Computed values

compound; case; method; remark; infrared intensity (per cell, field normal to the surface) [km/mol]
hydroxylated (101) face of α-cristobalite SiO₂ with 4.9 OH nm⁻² present as single silanols; "band of the O-H stretch of OH bonded to Zr (the highest in wavenumber of 3 such; one mode per cell) at the reacting site before the step Zr-O-H* + HfCl4 → Zr-O-HfCl3* + HCl (earlier: ZrCl4 binds at O-H and loses Cl as HCl, then H2O replaces the grafted group's Cl with OH, releasing HCl (three times)), 1.6 nm² per periodic cell"; DFT-PBEsol; not checked against measurements; 140
(2×1)-reconstructed Si(100) surface with each dimer atom capped by a single H; "band of the bend of CH bonded to two C (mixed with the C-C stretch of CH bonded to two C; the 2nd highest in wavenumber of 7 such; one mode per cell) at the reacting site after the step Si-H* + CoCp2 → Si-C5H5* + CoH(C5H5), 1.2 nm² per periodic cell"; DFT-PBEsol; "not checked against measurements; the product may have lower forms"; 0.0
bare Mo(110); band of the antisymmetric C-H stretch of CH3 bonded to O (2 modes per cell) at the reacting site before the step OMe* → O* + CH3* (earlier: OMe is adsorbed alone), 1.1 nm² cell; r2SCAN+rVV10; not checked against measurements; 0.1
a-InGaZnO₄ terminated by OH at an areal density of 6.9 nm⁻²; "band of the bend of OH bonded to two Zn (the lower in wavenumber of 2 such; one mode per cell) at the reacting site after the step O-H* + O-AlMe2* → (O)2AlMe* + CH4 (earlier: AlMe3 monomer binds at O-H and loses Me as CH4), 1.2 nm² per periodic cell"; DFT-PBEsol; "not checked against measurements; one small patch, and a learned potential made the glass; another conformer than in r2SCAN+rVV10; the product may have lower forms"; 2.4
amorphous Si₃N₄ at surface coverages of 4.3 nm⁻² for NH₂ and 4.3 nm⁻² for NH; band of the antisymmetric N-H stretch of hydrogen-bonded NH2 bonded to Si (one mode per cell) at the reacting site before the step N-H* + SiMe3(NMe2) → N-SiMe3* + HNMe2, 1.2 nm² per periodic cell; rev-vdW-DF2; "not checked against measurements; one small patch, and a learned potential made the glass"; 0.9